We ran HSE06, with r²SCAN's spin-orbit correction on monoclinic AlIn2Te3 [C2/m] (light: sun, lifetime: 1, gap: HSE06, bands: semilocal) and found that its calculated energy gap of the cell's light-absorbing material is 1.42 eV.
When orthorhombic ordered Hg0.5Zn0.5S [Pna21] (light: 638, lifetime: 1, gap: HSE06, bands: semilocal, electron mobility: 549, hole mobility: 25) is calculated with HSE06, with r²SCAN's spin-orbit correction (remark: with an input set by hand), the calculated energy gap of the cell's light-absorbing material is 1.75 eV.
We ran G0W0 from r²SCAN, with r²SCAN's spin-orbit correction on tetragonal ordered Mg0.5Cd0.5GeP2 [I-4] (light: 520, lifetime: 1, gap: G0W0, bands: semilocal) and found that its calculated energy gap of the cell's light-absorbing material is 2.26 eV.
When TlPb2SbO4 [Pmn21] (light: 405, lifetime: 1, gap: HSE06, bands: semilocal) is calculated with HSE06, with r²SCAN's spin-orbit correction, the calculated energy gap of the cell's light-absorbing material is 2.74 eV.
When monoclinic TeSe5 [C2] is calculated with HSE06, with r²SCAN's spin-orbit correction, the calculated energy gap of the cell's light-absorbing material is 1.30 eV.
We ran HSE06, with r²SCAN's spin-orbit correction on tetragonal ordered Mg0.5Zn0.5Se [I-42d] and found that its calculated energy gap of the cell's light-absorbing material is 2.85 eV.
When orthorhombic SnMgAsP [I212121] (light: sun, lifetime: 1, gap: HSE06, bands: semilocal) is calculated with HSE06, with r²SCAN's spin-orbit correction, the calculated energy gap of the cell's light-absorbing material is 1.68 eV.
When orthorhombic PtI2Br2 [Cmmm] is calculated with HSE06, with r²SCAN's spin-orbit correction, the calculated energy gap of the cell's light-absorbing material is 0.93 eV.